Calculated properties

| compound | system | theory | smallest of the three nitrogen vibration frequencies in the rigid-lattice approximation [cm-1] | vibrational wavenumber of N in the frozen host (intermediate mode of three) [cm-1] | ν_max(N) (highest of 3 modes, fixed host) [cm-1] |
|---|---|---|---|---|---|
| interstitial N atom beneath the W(110) surface | 6 N adatoms per cell (10.5 nm⁻²), the most weakly bound one moved to its preferred subsurface site no deeper than 2.15 Å while the rest remain adsorbed | rev-vdW-DF2 | 472 | 475 | 755 |